DFT results

DFT (PBE) predicts that monoclinic Sc$_2$RuSi$_2$ [C2/m] has a shear modulus G of 69 GPa and a modulus of elasticity of 174 GPa.
r2SCAN meta-GGA gives NbIrSi [Pnma] a shear modulus G of 134 GPa and a modulus of elasticity of 343 GPa.
r2SCAN meta-GGA gives hexagonal LuOs$_2$ [P6$_3$/mmc] a shear modulus G of 56.4 GPa and a modulus of elasticity of 157 GPa.
r2SCAN meta-GGA gives hexagonal YCo$_3$Ni$_2$ [P6/mmm] a shear modulus G of 42.9 GPa and a modulus of elasticity of 116 GPa.
r2SCAN+rVV10 gives HgCdO2 [C2/m] a shear modulus G of 23 GPa and a modulus of elasticity of 62 GPa.
r2SCAN meta-GGA predicts that NaSc₂TaC₂ [P6₃/mmc] has a shear modulus G of 33 GPa and a modulus of elasticity of 87 GPa.
r2SCAN meta-GGA predicts that monoclinic AlReO$_4$ [C2/m] has a shear modulus G of 146 GPa and a modulus of elasticity of 369 GPa.
r2SCAN meta-GGA gives cubic Sc$_6$ZnGaO$_2$ [Fm$\bar{3}$m] a shear modulus G of 81 GPa and a modulus of elasticity of 195 GPa.
r2SCAN+rVV10 gives orthorhombic Sr2Si [Pnma] a shear modulus G of 19 GPa and a modulus of elasticity of 48 GPa.
DFT (PBE) predicts that orthorhombic TbCuZn [Imm2] has a shear modulus G of 16 GPa and a modulus of elasticity of 44 GPa.
r2SCAN meta-GGA gives tetragonal GdNi$_2$B$_2$C (gadolinium nickel borocarbide) [I4/mmm] a shear modulus G of 80.1 GPa and a modulus of elasticity of 211 GPa.
r2SCAN meta-GGA predicts that orthorhombic LaPdGa$_2$ [Cmcm] has a shear modulus G of 22 GPa and a modulus of elasticity of 59 GPa.
r2SCAN meta-GGA gives cubic Sc$_2$InAl [Fm$\bar{3}$m] a shear modulus G of 33 GPa and a modulus of elasticity of 86 GPa.
r2SCAN+rVV10 gives tetragonal AgPN$_2$ [I$\bar{4}$2d] a shear modulus G of 88 GPa and a modulus of elasticity of 231 GPa.
r2SCAN meta-GGA predicts that TlB6 [Pm-3m] has a shear modulus G of 71 GPa and a modulus of elasticity of 181 GPa.
r2SCAN meta-GGA predicts that cubic inverse perovskite Ca$_3$SiO has a shear modulus G of 56 GPa and a modulus of elasticity of 131 GPa.